Relaxed structures from a DFT study of Be on Ga's site next to interstitial H in GaSb (F-43m)

They can include metastable forms, forms that only their symmetry keeps from distorting, and reference structures, such as a clean host or a free molecule. Many lattices were held, and may come from another functional. Learned potentials proposed many of the starting structures, and made any amorphous part.

A supercell with the defect (1 Be, 31 Ga, 1 H and 32 Sb atoms), relaxed in r2SCAN:
65
Lattice="0.0002 0 -12.2639 12.2651 0 -0.0002 0 -12.2653 0" pbc="T T T"
Ga 6.142 -6.137 -12.26
Ga 12.22 -12.19 -12.195
Ga 3.1 -3.168 -12.23
Sb 1.542 -10.696 -10.694
Sb 7.664 -10.743 -10.729
Sb 4.603 -7.666 -10.727
Sb 10.727 -7.673 -10.742
Sb 1.503 -4.634 -10.723
Sb 7.677 -4.596 -10.739
Sb 4.595 -1.541 -10.735
Sb 10.725 -1.549 -10.728
Ga 6.134 -9.203 -9.197
Ga 12.255 -9.175 -9.168
Ga 3.069 -6.136 -9.191
Ga 9.197 -6.142 -9.206
Ga 6.138 -3.074 -9.192
Ga 12.263 -3.069 -9.189
Ga 3.061 -0.008 -9.193
Ga 9.201 -0.003 -9.193
Sb 4.604 -10.744 -7.666
Sb 7.666 -7.672 -7.664
Sb 4.59 -4.596 -7.654
Sb 10.729 -4.614 -7.667
Sb 1.531 -1.538 -7.66
Sb 7.672 -1.538 -7.659
Sb 10.74 -10.748 -7.649
Sb 1.532 -7.65 -7.644
Ga 3.061 -9.212 -6.14
Ga 9.199 -9.207 -6.132
Ga 0.014 -6.109 -6.105
Ga 6.124 -6.143 -6.135
Ga 3.031 -3.086 -6.11
Ga 9.205 -3.073 -6.126
Ga 12.233 -0.055 -6.104
Ga 6.139 -0.004 -6.129
Sb 1.509 -10.738 -4.611
Sb 7.682 -10.749 -4.591
Sb 4.588 -7.674 -4.604
Sb 10.728 -7.661 -4.603
Sb 7.663 -4.614 -4.603
Sb 4.602 -1.549 -4.607
Sb 1.457 -4.532 -4.54
Sb 10.79 -1.651 -4.541
Be 12.106 -3.265 -3.225
Ga 3.136 -12.19 -3.112
Ga 6.162 -9.175 -3.076
Ga 12.262 -9.19 -3.07
Ga 3.027 -6.124 -3.108
Ga 9.225 -6.108 -3.052
Ga 6.141 -3.07 -3.068
Ga 9.227 -0.056 -3.098
H 0.563 -2.065 -2.503
Sb 10.721 -10.738 -1.558
Sb 4.608 -4.635 -1.562
Sb 10.79 -4.531 -1.609
Sb 4.636 -10.696 -1.524
Sb 1.528 -7.66 -1.538
Sb 7.687 -7.65 -1.534
Sb 7.671 -1.539 -1.536
Sb 1.716 -1.348 -1.351
Ga 3.063 -9.182 -0.003
Ga 9.192 -9.212 -0.006
Ga 12.223 -6.123 -0.039
Ga 9.221 -3.085 -0.035
Ga 6.138 -0.009 -0.006

A supercell with the defect (1 Be, 31 Ga, 1 H and 32 Sb atoms), relaxed in HSE06:
65
Lattice="0.0002 0 -12.2639 12.2651 0 -0.0002 0 -12.2653 0" pbc="T T T"
Ga 6.141 -6.137 -12.261
Ga 12.219 -12.19 -12.196
Ga 3.105 -3.169 -12.226
Sb 1.542 -10.695 -10.696
Sb 7.664 -10.743 -10.728
Sb 4.603 -7.665 -10.727
Sb 10.727 -7.672 -10.744
Sb 1.504 -4.632 -10.723
Sb 7.677 -4.595 -10.741
Sb 4.596 -1.54 -10.734
Sb 10.725 -1.549 -10.73
Ga 6.134 -9.204 -9.197
Ga 12.255 -9.174 -9.169
Ga 3.07 -6.136 -9.19
Ga 9.196 -6.142 -9.207
Ga 6.14 -3.074 -9.191
Ga 12.263 -3.069 -9.188
Ga 3.061 -0.008 -9.193
Ga 9.202 -0.005 -9.193
Sb 4.603 -10.743 -7.667
Sb 7.666 -7.672 -7.665
Sb 4.589 -4.595 -7.654
Sb 10.728 -4.613 -7.668
Sb 1.531 -1.537 -7.659
Sb 7.673 -1.539 -7.658
Sb 10.74 -10.749 -7.65
Sb 1.532 -7.65 -7.644
Ga 3.061 -9.212 -6.139
Ga 9.198 -9.209 -6.133
Ga 0.013 -6.109 -6.105
Ga 6.124 -6.142 -6.135
Ga 3.028 -3.087 -6.108
Ga 9.208 -3.073 -6.123
Ga 12.232 -0.057 -6.101
Ga 6.138 -0.005 -6.13
Sb 1.508 -10.737 -4.611
Sb 7.681 -10.749 -4.592
Sb 4.587 -7.672 -4.604
Sb 10.726 -7.662 -4.605
Sb 7.664 -4.613 -4.603
Sb 4.601 -1.549 -4.607
Sb 1.451 -4.529 -4.539
Sb 10.794 -1.656 -4.537
Be 12.103 -3.268 -3.228
Ga 3.135 -12.19 -3.112
Ga 6.162 -9.175 -3.076
Ga 12.263 -9.189 -3.069
Ga 3.025 -6.121 -3.108
Ga 9.226 -6.109 -3.053
Ga 6.143 -3.069 -3.068
Ga 9.229 -0.057 -3.099
H 0.572 -2.078 -2.495
Sb 10.72 -10.737 -1.559
Sb 4.608 -4.633 -1.563
Sb 10.792 -4.529 -1.615
Sb 4.634 -10.696 -1.525
Sb 1.528 -7.657 -1.538
Sb 7.686 -7.65 -1.535
Sb 7.672 -1.537 -1.536
Sb 1.714 -1.352 -1.352
Ga 3.063 -9.18 -0.004
Ga 9.192 -9.212 -0.006
Ga 12.223 -6.121 -0.041
Ga 9.223 -3.086 -0.038
Ga 6.138 -0.008 -0.006

A supercell with the defect (1 Be, 31 Ga, 1 H and 32 Sb atoms), relaxed in PBEsol:
65
Lattice="0.0002 0 -12.2639 12.2651 0 -0.0002 0 -12.2653 0" pbc="T T T"
Ga 6.144 -6.137 -12.256
Ga 12.224 -12.191 -12.195
Ga 3.091 -3.187 -12.24
Sb 1.543 -10.693 -10.692
Sb 7.661 -10.749 -10.727
Sb 4.604 -7.667 -10.726
Sb 10.723 -7.682 -10.746
Sb 1.499 -4.643 -10.718
Sb 7.678 -4.595 -10.737
Sb 4.583 -1.545 -10.748
Sb 10.727 -1.549 -10.727
Ga 6.135 -9.206 -9.196
Ga 12.258 -9.171 -9.163
Ga 3.074 -6.138 -9.187
Ga 9.197 -6.149 -9.208
Ga 0 -3.07 -9.186
Ga 6.136 -3.07 -9.194
Ga 3.06 -0.012 -9.196
Ga 9.205 -0.004 -9.191
Sb 4.604 -10.75 -7.669
Sb 7.667 -7.675 -7.663
Sb 4.593 -4.595 -7.653
Sb 10.73 -4.62 -7.669
Sb 1.532 -1.538 -7.657
Sb 7.674 -1.537 -7.657
Sb 10.744 -10.75 -7.646
Sb 1.534 -7.645 -7.637
Ga 3.059 -9.223 -6.143
Ga 9.2 -9.211 -6.13
Ga 0.016 -6.103 -6.095
Ga 6.122 -6.148 -6.134
Ga 3.033 -3.085 -6.108
Ga 9.203 -3.087 -6.127
Ga 12.23 -0.062 -6.097
Ga 6.141 -0.004 -6.125
Sb 7.685 -10.75 -4.587
Sb 1.505 -10.741 -4.609
Sb 4.585 -7.682 -4.608
Sb 10.728 -7.661 -4.603
Sb 7.662 -4.62 -4.601
Sb 4.604 -1.55 -4.605
Sb 1.455 -4.519 -4.533
Sb 10.796 -1.672 -4.536
Be 12.141 -3.245 -3.19
Ga 3.136 -12.191 -3.108
Ga -0.001 -9.189 -3.067
Ga 6.167 -9.17 -3.074
Ga 3.027 -6.126 -3.115
Ga 6.145 -3.07 -3.066
Ga 9.234 -0.063 -3.101
Ga 9.236 -6.103 -3.049
H 0.488 -1.95 -2.578
Sb 10.722 -10.741 -1.562
Sb 4.612 -4.643 -1.568
Sb 10.798 -4.519 -1.611
Sb 4.638 -10.693 -1.524
Sb 1.528 -7.656 -1.538
Sb 7.693 -7.645 -1.532
Sb 7.674 -1.538 -1.535
Sb 1.707 -1.357 -1.36
Ga 3.063 -9.18 -0.004
Ga 9.189 -9.223 -0.009
Ga 12.217 -6.126 -0.039
Ga 9.223 -3.085 -0.033
Ga 6.134 -0.012 -0.007

A supercell with the defect (1 Be, 31 Ga, 1 H and 32 Sb atoms), relaxed in RPBE:
65
Lattice="0.0002 0 -12.2639 12.2651 0 -0.0002 0 -12.2653 0" pbc="T T T"
Ga 6.145 -6.137 -12.253
Ga 12.222 -12.191 -12.195
Ga 3.084 -3.207 -12.247
Sb 10.72 -7.688 -10.751
Sb 4.574 -1.553 -10.757
Sb 7.657 -10.754 -10.727
Sb 1.541 -10.69 -10.691
Sb 4.605 -7.669 -10.726
Sb 1.492 -4.651 -10.714
Sb 7.679 -4.592 -10.735
Sb 10.727 -1.551 -10.727
Ga 6.135 -9.206 -9.195
Ga 12.259 -9.163 -9.158
Ga 9.197 -6.152 -9.212
Ga 3.078 -6.138 -9.185
Ga 0 -3.068 -9.184
Ga 6.134 -3.063 -9.195
Ga 3.059 -0.016 -9.203
Ga 9.208 -0.002 -9.192
Sb 4.604 -10.755 -7.674
Sb 7.667 -7.675 -7.663
Sb 4.594 -4.592 -7.651
Sb 10.732 -4.625 -7.671
Sb 1.533 -1.537 -7.656
Sb 7.675 -1.533 -7.656
Sb 10.747 -10.75 -7.645
Sb 1.535 -7.637 -7.628
Ga 3.053 -9.233 -6.146
Ga 9.2 -9.211 -6.13
Ga 6.119 -6.151 -6.134
Ga 0.019 -6.092 -6.083
Ga 3.03 -3.087 -6.105
Ga 9.199 -3.093 -6.132
Ga 12.222 -0.071 -6.094
Ga 6.14 -0.002 -6.123
Sb 1.498 -10.747 -4.609
Sb 7.686 -10.75 -4.584
Sb 4.579 -7.688 -4.612
Sb 10.729 -7.66 -4.602
Sb 7.66 -4.625 -4.599
Sb 4.604 -1.551 -4.605
Sb 1.448 -4.499 -4.513
Sb 10.8 -1.692 -4.532
Be 12.16 -3.216 -3.171
Ga 3.136 -12.191 -3.11
Ga 0 -9.187 -3.066
Ga 6.173 -9.162 -3.072
Ga 3.024 -6.127 -3.122
Ga 6.148 -3.068 -3.066
Ga 9.238 -0.072 -3.11
Ga 9.248 -6.092 -3.046
H 0.482 -1.933 -2.585
Sb 10.722 -10.747 -1.568
Sb 4.616 -4.651 -1.575
Sb 10.818 -4.499 -1.618
Sb 4.64 -10.69 -1.526
Sb 1.529 -7.653 -1.537
Sb 7.702 -7.637 -1.531
Sb 7.676 -1.536 -1.533
Sb 1.705 -1.364 -1.362
Ga 3.062 -9.181 -0.005
Ga 9.185 -9.233 -0.013
Ga 12.21 -6.126 -0.042
Ga 9.226 -3.087 -0.036
Ga 6.128 -0.015 -0.008
